{"compound": "selenium", "space_group": "Cmcm, no. 63", "method": "r2SCAN+D3(BJ)", "onset of strong absorption (10 per μm) [eV]": 1.462, "reflectance at 589 nm [%]": 41.22, "refractive index at 589 nm": 4.143, "extinction coefficient at 589 nm": 1.320, "refractive index at 193 nm": 1.988, "extinction coefficient at 193 nm": 0.595, "lab value": "Se (amorphous): refractive index = 2.5 (298 K, zero-frequency limit, electronic part only)"}
{"compound": "AgTaO3", "space_group": "C2/m", "method": "GGA-PBEsol", "onset of strong absorption (10 per μm) [eV]": 2.954, "reflectance at 589 nm [%]": 19.41, "refractive index at 589 nm": 2.575, "extinction coefficient at 589 nm": 0.026, "refractive index at 193 nm": 1.986}
{"compound": "NaScTe2", "space_group": "R-3m, no. 166", "method": "HSE", "onset of strong absorption (10 per μm) [eV]": 2.304, "reflectance at 589 nm [%]": 29.52, "refractive index at 589 nm": 3.378, "extinction coefficient at 589 nm": 0.062, "refractive index at 193 nm": 1.877, "extinction coefficient at 193 nm": 1.259}
{"compound": "alpha-tellurium dioxide", "space_group": "P41212, no. 92", "system": "(001) in-plane biaxial strain of +3%, no out-of-plane cell relaxation", "method": "DD-RSH-CAM", "onset of strong absorption (10 per μm) [eV]": 5.080, "reflectance at 589 nm [%]": 13.12, "refractive index at 589 nm": 2.135, "extinction coefficient at 589 nm": 0.000, "refractive index at 193 nm": 2.649, "extinction coefficient at 193 nm": 1.225, "lab value": "unstrained TeO2 (P41212): refractive index = 2.35"}